According to r2SCAN+rVV10, a surface Cu atom (bonded to 9 Cu, and to Al of the adsorbate; level with the adsorbate-free surface's top heavy atom; one of 3 alike) beside reacted Al2Cl6 (split into Al2Cl5 (on Cu) and Cl (on Cu)) on clean (111) surface of copper (at a coverage of 1.14/nm²) (remark: other products may be lower) has a minimum Cu–Cu bond length of 2.48 Å, a maximum Cu–Cu bond length of 2.56 Å and a Cu(surface)-Al(adsorbate) bond distance of 2.56 Å.